Computed values

At the DFT-HSE06 level, a defect pair of Hf-site W and O-site F in ordered Hf0.5Zr0.5O2 (#7) (polar orthorhombic phase, Hf and Zr in alternate (001) planes, charge -1, spin 1, on the O site with 2 Hf and 1 Zr at a mean 2.11 Å, about C1 symmetry, nucleus: O with 2 Zr at 1.99 to 2.10 Å and 1 W at 2.06 Å, 2.06 Å from the atom with the most spin) (remark: the sign means little, as η is near 1) shows an e²qQ/h for ¹⁷O of -1.78 MHz and a η_Q of 0.98.

At the PBEsol on HSE06 geometries level, a defect pair of Al-site Zr and Al-site Zr in corundum (aluminum(III) oxide) (charge +1, spin 1/2, about D3 symmetry, nucleus: O with 3 Al at 1.85 to 2.00 Å and 1 Zr at 2.02 Å, 2.02 Å from the atom with the most spin, mean of 6 alike) (remark: the sign means little, as η is near 1) shows an e²qQ/h for ¹⁷O of 2.43 MHz.

At the r²SCAN on HSE06 geometries level, a defect pair of Hf-site Sn and Hf-site Ca in monoclinic hafnium(IV) oxide (charge -1, spin 1/2, about C1 symmetry, nucleus: O with 1 Sn at 2.00 Å, 1 Hf at 2.09 Å, 1 O at 2.16 Å and 1 Ca at 2.44 Å, with the most spin) (remark: this charge is never the stable one; the sign means little, as η is near 1) shows an e²qQ/h for ¹⁷O of 7.03 MHz.

According to r²SCAN on HSE06 geometries, a defect pair of a vacant O site and Zn-site Na in ZnO (zinc monoxide) (charge 0, spin 1/2, about Cs symmetry, nucleus: O with 4 Zn at 1.94 to 2.00 Å, 1.94 Å from the atom with the most spin, mean of 2 alike) (remark: this charge is never the stable one) has an e²qQ/h for ¹⁷O of -0.99 MHz and an integrated spin magnetization in the atom's Voronoi volume of 0.024 electrons.

According to r²SCAN on HSE06 geometries, a defect pair of Zr-site Ga and O-site F in m-zirconium(IV) oxide (charge +1, spin 1/2, on the O site with 3 Zr at a mean 2.09 Å, about C1 symmetry, nucleus: O with 3 Zr at 2.03 to 2.18 Å, 2.91 Å from the atom with the most spin) (remark: a lower, rearranged state exists) has an e²qQ/h for ¹⁷O of -1.09 MHz and an integrated spin magnetization in the atom's Voronoi volume of 0.035 electrons.

At the r²SCAN on HSE06 geometries level, a defect pair of O-site S and Si-site Ge in low quartz (silicon(IV) oxide) (charge +1, spin 1/2, about C1 symmetry, nucleus: O with 2 Si at 1.62 Å, 3.31 Å from the atom with the most spin) shows an e²qQ/h for ¹⁷O of -5.00 MHz and an integrated spin magnetization in the atom's Voronoi volume of 0.017 electrons.

At the r²SCAN on HSE06 geometries level, Ti-site Co in anatase titanium(IV) oxide (charge +2, spin 3/2, about C1 symmetry, nucleus: O with 1 Co at 1.76 Å and 2 Ti at 2.02 to 2.08 Å, 1.76 Å from the atom with the most spin) (remark: a lower, rearranged state exists) shows an e²qQ/h for ¹⁷O of -3.94 MHz and an integrated spin magnetization in the atom's Voronoi volume of 0.228 electrons.

According to PBEsol on HSE06 geometries, P on Si's site next to a vacancy of Si in HfSiO4 (I41/amd) (charge 0, spin 1/2, about C1 symmetry, nucleus: O with 2 Hf at 1.94 to 1.97 Å, 2.5 Å from the atom with the most spin) (remark: the sign means little, as η is near 1) has an e²qQ/h for ¹⁷O of -0.48 MHz.

At the r²SCAN on HSE06 geometries level, Y-site Bi in bixbyite yttrium sesquioxide (charge -1, spin 1/2, on the Y site with 6 O at a mean 2.28 Å, about C3 symmetry, nucleus: O with 4 Y at 2.25 to 2.32 Å, 5.69 Å from the atom with the most spin, mean of 3 alike) (remark: this charge is never the stable one) shows an e²qQ/h for ¹⁷O of -0.92 MHz and an integrated spin magnetization in the atom's Voronoi volume of 0.002 electrons.

According to r²SCAN on HSE06 geometries, a defect pair of Ga-site Be and Ga-site Be in beta-gallium sesquioxide (charge -1, spin 1/2, on the Ga site with 4 O at a mean 1.84 Å and the Ga site with 4 O at a mean 1.84 Å, about Cs symmetry, nucleus: O with 2 Be at 1.81 Å and 1 Ga at 2.12 Å, with the most spin) has an e²qQ/h for ¹⁷O of -12.2 MHz and an integrated spin magnetization in the atom's Voronoi volume of 0.829 electrons.

According to r²SCAN on HSE06 geometries, a defect pair of a vacant Mg site and Mg-site Sc in MgO (magnesium monoxide) (charge +1, spin 1, about C2v symmetry, nucleus: O with 5 Mg at 2.12 to 2.23 Å, with the most spin, mean of 2 alike) (remark: HSE06, which gave the structure, may spread the hole too far) has an e²qQ/h for ¹⁷O of -10.7 MHz and an integrated spin magnetization in the atom's Voronoi volume of 0.603 electrons.